Simulation summary

| Compound | Symmetry | System | Functional | Remark | Result |
|---|---|---|---|---|---|
| ScSb (scandium monoantimonide) | P4/mmm | - | DFT-PBEsol | - | ρ$_{calc}$ 6.154 g/cm^3; avg. NN distance r$_{NN}$ 3.089 Å; unit cell dimension a 3.428 Å; unit-cell parameter c 3.828 Å; mean distance d$_{avg}$ of the 12 nearest atoms from the Sc site 3.202 Å |
| FeY$_{2}$BiO$_{6}$ | R3 | - | DFT (r2SCAN) | not the ground state | K$_{0}$ 138 GPa |
| SrRb$_{2}$F$_{2}$I$_{2}$ | I4/mmm | same cell size and shape as Rb$_{2}$CaF$_{2}$I$_{2}$ | OFR2 | - | hole eff. mass (directional harmonic avg.) 0.987 m0 |
| Ti$_{3}$Se$_{5}$ | C2/c | - | DFT (r2SCAN) | - | formation energy -1.28 eV/atom |
| CO2 | Pnma | at 1.5 GPa | r²SCAN+D3(BJ) | - | calculated direct gap E$_{g}$,dir 7.444 eV |
| RhSrH$_{6}$ | R$\bar{3}$m | - | DFT-PBEsol | without LO-TO splitting | ω$_{max}$(Γ) 1914 cm^-1 |
| Fe$_{3}$MnHf$_{4}$ | P4/mmm | at a pressure of 2 GPa | optPBE-vdW | - | magnetic moment 0.00 μ_B/atom |
| Ba3MoO6 | C2/m | - | DFT (r2SCAN) | - | lowest photon energy hν with α ≥ 10 μm⁻¹ 3.305 eV; reflectance at 589 nm 16.89 %; optical constant n at 589 nm 2.396; k at 589 nm 0.000; optical constant n at 193 nm 2.333; k at 193 nm 0.430 |
| RuMnSi | Cm | - | DFT-PBEsol | - | ρ$_{calc}$ 8.608 g/cm^3; avg. NN distance r$_{NN}$ 2.438 Å; unit cell dimension a 6.992 Å; lattice constant b 4.043 Å; unit-cell parameter c 5.025 Å; lattice parameter β (conventional cell) 90.02 ° |
| MnSrSi | P4/nmm | - | DFT-PBEsol | - | density of states N(E) averaged over approximately E$_{F}$ ± 0.2 eV 0.699 states/eV per atom; DOS spin polarization near E$_{F}$ -20.55 %; arithmetic mean of the Voigt and Reuss shear moduli 24.30 GPa; E$_{VRH}$ 58.86 GPa; stiffness matrix element C11 84.91 GPa; stiffness matrix element C12 30.15 GPa |
| C$_{22}$H$_{15}$Br$_{2}$O$_{6}$P | P1 | - | SevenNet-0+D3(BJ) (machine-learned potential) | - | V/N 11.3 Å3/atom |
| Cu$_{5}$AgNi$_{2}$ | Pmm2 | uniaxial strain ∥ [100]: -1% | DFT (r2SCAN) | - | unit cell dimension a 2.573 Å; lattice constant b 3.516 Å; unit-cell parameter c 10.48 Å; ρ$_{calc}$ 9.505 g/cm^3; avg. NN distance r$_{NN}$ 2.493 Å; min. Ag–1NN distance 2.573 Å |
| KClF6 | R-3m | - | AM05 | - | calculated direct gap E$_{g}$,dir 3.448 eV |
| ZrSr$_{2}$O$_{2}$Se$_{2}$ | I4/mmm | - | hybrid DFT (HSE06) | - | lowest photon energy hν with α ≥ 10 μm⁻¹ 3.566 eV; reflectance at 589 nm 16.89 %; optical constant n at 589 nm 2.396; k at 589 nm 0.000; optical constant n at 193 nm 2.835; k at 193 nm 1.251 |
| Pt$_{2}$Np | Fd$\bar{3}$m | - | DFT-PBEsol | - | ρ$_{calc}$ 19.22 g/cm^3; avg. NN distance r$_{NN}$ 2.830 Å; unit cell dimension a 7.568 Å; mean distance d$_{avg}$ of the 6 nearest atoms from the Pt site 2.676 Å |
| MnTiAs | P$\bar{6}$2m | - | DFT-PBEsol | - | density of states N(E) averaged over approximately E$_{F}$ ± 0.2 eV 0.734 states/eV per atom; DOS spin polarization near E$_{F}$ 5.94 %; largest local spin magnetic moment μ$_{spin}$ 0.397 μB |